Compound, Case, Method, Remark, Result
"hydroxylated α-cristobalite SiO₂(101) (single silanols, 4.9 OH/nm²)", "band of the O-H stretch of weakly hydrogen-bonded OH bonded to Al and Si (one mode per cell) at the reacting site after the step O-SiMe3* + AlMe2(OiPr) → O-AlMe(OiPr)* + SiMe4 (earlier: SiMe3(NMe2) binds at O-H and loses NMe2 as HNMe2), simulation cell of 1.6 nm²", DFT-PBEsol, the product may have lower forms, average interatomic distance in the bonds that stretch 0.989 Å
hydroxylated (1̄11) surface of monoclinic HfO₂ with 2.3 terminal OH/nm² and 2.3 bridging OH/nm², "band of the antisymmetric Hf-O stretch of O bonded to four Hf (mixed with the symmetric Hf-O stretch of OH bonded to two Hf; Hf-O stretch of O bonded to C and Hf; one mode per cell) at the reacting site after the step O-H* + Hf(OMe)4 → O-Hf(OMe)3* + MeOH, simulation cell of 1.3 nm²", r²SCAN+rVV10, the product may have lower forms, average interatomic distance in the bonds that stretch 2.141 Å; axial component of the bond's Cartesian interatomic force constant 4.8 eV/Å²
Cl-terminated Si(001)-(2×1), "band of the symmetric Si-Cl stretch of Cl bonded to Si (mixed with the Ge-Si stretch of Si bonded to three Cl and Ge; one mode per cell) at the reacting site after the step SiCl2(g) + Cl* → SiCl3* (at a surface Ge atom next to Si), simulation cell of 2.4 nm²", DFT-PBEsol, the product may have lower forms, average interatomic distance in the bonds that stretch 2.043 Å
a-InGaZnO₄ (6.9 OH/nm²), "band of the Al-O stretch of OH bonded to Al and In (mixed with the Al-O stretch of OH bonded to Al and Zn; one mode per cell) at the reacting site after the step O-AlCl2* + H2O → O-AlCl(OH)* + HCl (earlier: AlCl3 monomer binds at O-H and loses Cl as HCl), simulation cell of 1.2 nm²", r²SCAN+rVV10, "one small patch, and a learned potential made the glass; the product may have lower forms", average interatomic distance in the bonds that stretch 1.799 Å